With RPBE//rev-vdW-DF2, we obtain for H₂/Ru(0001) with 1.9 preadsorbed C6H5C2H5 per nm² (1.59 nm² cell, PhEt: ethylbenzene) (remark: the same calculation in rev-vdW-DF2 missed its lab check on clean surfaces; an adsorbed state may be short-lived; it may split as it lands; the clean surface's cell may differ in width) a ΔE_ads relative to the clean surface (positive = weaker adsorption) of 0.22 eV.
With rev-vdW-DF2, we obtain for MoCp(CO)2(NO) adsorbed on Mo(110) precovered with 9.1 NH per nm² (slab area 1.75 × 10⁻¹⁴ cm² per cell) (remark: this method missed its lab check on clean surfaces; an adsorbed state may be short-lived; it may split as it lands) a ΔE_ads relative to the clean surface (positive = weaker adsorption) of 0.96 eV.
Calculations on RhCp(CO)2 adsorbed on Rh(111) precovered with 1.9 (Cp) per nm² (slab area 1.57 × 10⁻¹⁴ cm² per cell) with RPBE//rev-vdW-DF2 (remark: the same calculation in rev-vdW-DF2 missed its lab check on clean surfaces; it may split as it lands) yield a ΔE_ads relative to the clean surface (positive = weaker adsorption) of 0.48 eV.